crystal	case	method	remark	result
Pm-3m PrHg(110) on F-43m CdSe(110)	-	r2SCAN+rVV10 with HSE06 band edges	this method failed a lab check: a barrier's change between two metals on one substrate; 4f levels left out	electron barrier -0.32 eV; hole barrier 1.71 eV
RuB2 on AlAs(001)	-	r2SCAN with HSE06 band edges	this method failed its lab check	electron barrier 0.69 eV; hole barrier 1.30 eV
tetragonal Ti5Si4(001)/cubic RbH(100)	-	r2SCAN+rVV10 with HSE06 band edges	this method failed a lab check: a barrier's change between two metals on one substrate	electron barrier 0.90 eV; hole barrier 3.00 eV
monolayer α-In2Se3 (tetrahedral In down) on a MoSi2(110) electrode	-	r2SCAN+rVV10 with HSE06 band edges	the sheet didn't stay whole; this method failed a lab check: a barrier's change between two contacts, against spectra	electron barrier 0.255 eV; hole barrier 1.282 eV
Pt7Cu/AlN(0001)	-	r2SCAN with HSE06 band edges	this method failed its lab check	electron barrier 3.48 eV; hole barrier 2.13 eV
cubic Fe(100)/tetragonal Ba2ZnN2(001)	-	r2SCAN+rVV10 with HSE06 band edges	this method failed a lab check: a barrier's change between two metals on one substrate	electron barrier 0.08 eV; hole barrier 1.10 eV
film of amorphous Sn0.7La0.3O1.85 on GaN	-	r2SCAN with hybrid band edges	a learned potential made the glass; this method failed a lab check: barrier for electrons	electron barrier -0.56 eV
substitutional Ga on the Ge/Si site at the C49-TiSi2(010)/Si0.5Ge0.5(001) interface	1.62×10¹⁴ per cm²	HSE06	a nearly equal site gives another shift; an idealized interface; the same calculation in r2SCAN failed its lab check	electron barrier 0.80 eV; hole barrier 0.13 eV
tetragonal TiAlN2(001) [rock salt (100)]/monoclinic AlGa3N4(010) [wurtzite (11-20)]	-	r2SCAN+rVV10 with HSE06 band edges	this method failed a lab check: a barrier's change between two metals on one substrate	electron barrier 0.60 eV; hole barrier 3.13 eV
cubic LaCd(100)/delafossite CuCrO2(1-102)	-	r2SCAN+rVV10 with HSE06 band edges	this method failed a lab check: a barrier's change between two metals on one substrate	electron barrier 1.18 eV; hole barrier 2.08 eV
rock-salt ThP(100)/tetragonal TeO2(101)	-	r2SCAN+rVV10 with HSE06 band edges	this method failed a lab check: a barrier's change between two metals on one substrate	electron barrier 0.81 eV; hole barrier 3.32 eV
V3Rh on AlGaAs2(001)	-	r2SCAN with HSE06 band edges	this method failed its lab check	electron barrier 1.03 eV; hole barrier 0.70 eV
Ta(110) in contact with SiO2(0001) (quartz structure)	-	r2SCAN+rVV10 with HSE06 band edges	-	electron barrier 2.46 eV
R-3m PtCoO2(01-12) on Pca21 CoAsS(120)	-	r2SCAN+rVV10 with HSE06 band edges	this method failed a lab check: a barrier's change between two metals on one substrate	electron barrier 0.83 eV; hole barrier 0.95 eV
monolayer arsenene on a NiAl(110) electrode	-	r2SCAN+rVV10 with HSE06 band edges	the sheet didn't stay whole; this method failed a lab check: a barrier's change between two contacts, against spectra	electron barrier 0.682 eV; hole barrier 1.423 eV
CoSi on SiGe(110)	-	r2SCAN with HSE06 band edges	-	electron barrier 0.77 eV; hole barrier 0.27 eV